Computed values

vacant O site with NH introduced, located close to where amorphous SiO2 meets amorphous InGaZnO4 in model 2, 0.5 Å into the amorphous InGaZnO4 from interface 1 by HSE (remark: one site in one model; this method missed its lab check) -> isotropic N-14 hyperfine coupling of the atom with the most spin (charge state +1) 32.5 MHz
V_O with NH added, near the amorphous HfO2/amorphous In2O3 interface, 1.0 Å into the amorphous HfO2 from interface 1 by HSE (remark: one site in one model; the passivant doesn't stay bonded at the defect; this method missed its lab check) -> isotropic N-14 hyperfine coupling of the atom with the most spin (charge state +1) 23.6 MHz
missing O atom with N added, near the boundary of amorphous Al2O3 on amorphous InGaZn4O7, 0.1 Å into the amorphous Al2O3 from interface 1 by HSE (remark: one site in one model; this method missed its lab check) -> isotropic N-14 hyperfine coupling of the atom with the most spin (charge state +2) 37.3 MHz
O vacancy with one extra N atom near the interface between (001)-oriented bixbyite In2O3 and an amorphous Al2O3 overlayer, 0.0 Å into the bixbyite In2O3 from interface 1 by HSE (remark: one site in one model; this method missed its lab check) -> isotropic N-14 hyperfine coupling of the atom with the most spin (charge state 0) 29.4 MHz
O vacancy with 2 neighboring O replaced by 2 N, near the a-Al2O3/a-InGaZnO4 interface, 5.1 Å into the amorphous Al2O3 from interface 1 by HSE (remark: one site in one model; this method missed its lab check) -> isotropic N-14 hyperfine coupling of the atom with the most spin (charge state +3) 31.5 MHz
missing O atom with N added, near the boundary of amorphous HfO2 on amorphous InGaZn4O7, 1.8 Å into the amorphous InGaZn4O7 from interface 1 by HSE (remark: one site in one model; this method missed its lab check) -> isotropic N-14 hyperfine coupling of the atom with the most spin (charge state 0) 30.2 MHz
O vacancy with 2 neighboring O replaced by 2 N, near the a-HfO2/a-InGa3Zn2O8 interface, 0.2 Å into the amorphous HfO2 from interface 1 by HSE (remark: one site in one model; this method missed its lab check) -> isotropic N-14 hyperfine coupling of the atom with the most spin (charge state +4) 16.5 MHz